First-principles data

According to r2SCAN+rVV10, one H2 molecule in amorphous hydrogenated silicon-rich nitride (SiN:H) with 13 atomic percent hydrogen (simulation cell Si₅₂N₅₆H₁₆) (at one cell's bottleneck, in a ring of 9 Si and 5 N atoms, centred 1.3 Å from the nearest atom of the undisturbed glass, closest contact H to H 1.91 Å) (remark: the glass is a bond-switching model) has a distance covered in the barrier-crossing hop of 4.3 Å, a maximum net displacement of a glass atom in the jump over the barrier of 0.7 Å, a migration energy Em for that individual jump from its shallower side, computed with coarser settings of 0.78 eV and an Em of that single hop from its lower-energy site (coarser settings) of 1.07 eV. At the r2SCAN+rVV10 level, one Xe atom in a-GeS₂ (at one cell's bottleneck, centred 2.39 Å from the nearest atom of the undisturbed glass, closest contact Xe to S 3.21 Å) (remark: a learned potential made the glass; the top is approximate, as no saddle converged) shows a distance covered in the barrier-crossing hop of 5.4 Å, a maximum net displacement of a glass atom in the jump over the barrier of 1.5 Å, a migration energy Em for that individual jump from its shallower side, computed with coarser settings of 0.40 eV and an Em of that single hop from its lower-energy site (coarser settings) of 0.45 eV.